Simulation summary

| formula | system | method | remark | quadrupole coupling C_Q of ⁶⁷Zn [MHz] |
|---|---|---|---|---|
| amorphous InGaZnO4 of low density (5.53 g/cm³) | Zn atom (bonded to 4 O; 3.38 Å from the defect) at an O vacancy holding one H (charge -1; as H on metal; the missing O was bonded to 1 In and 2 Ga; nearest metals Ga at 1.6 Å, In at 2.3 Å, Ga at 2.6 Å, Zn at 3.5 Å and Ga at 3.5 Å) | LAK on r²SCAN geometries | such values missed their lab check; a learned potential made the glass; metals trap two of the electrons, and in HSE06 such forms are almost never as stable as charge +1; includes a lasting rearrangement of the glass | -16.1 |